Calculated properties

Within DFT-PBEsol, the band of the bend of OH bonded to Si (mixed with the Si-O stretch of OH bonded to Si; the higher in wavenumber of 2 such; one mode per cell) at the reacting site after the step Hf-O-H* + SiCl4 → Hf-O-SiCl3* + HCl (earlier: HfCl4 binds at O-H and loses Cl as HCl, then H2O replaces the grafted group's Cl with OH, releasing HCl (three times)) on α-cristobalite SiO2(101) with 4.9 single silanols per nm² (1.6 nm² cell) (remark: not checked against measurements; another conformer than in r2SCAN+rVV10; a dipole slope is far from the other methods'; the product may have lower forms) is found to have an absolute IR intensity A per cell (E-field perpendicular to the surface) of 0.3 km/mol.